Compound & Space group & Method & Result \\
\hline
NaPd3H2 & Cmmm & DFT-r2SCAN & magnetization M 0.00 μB per atom \\
Cs2MoSe4 & Pnma & r2SCAN+rVV10 & formation energy from the elements -1.04 eV/atom \\
Ac3AgGeO7 & P63 & DFT-r2SCAN & volume per atom 15.9 Å³/atom \\
lead bromide fluoride (PbBrF) & R-3m & r2SCAN+rVV10 & computed bandgap energy 3.34 eV \\
Pb5Bi2O4F8 & P-1 & r2SCAN+rVV10 & volume per atom 17.9 Å³/atom \\
Li2RhN & P-3m1 & DFT-r2SCAN & computed bandgap energy 0.00 eV \\
filled skutterudite ThOs4P12 & - & DFT-r2SCAN & B_0 191 GPa \\
NbV2 & Fd-3m & DFT-r2SCAN & formation energy from the elements -0.05 eV/atom \\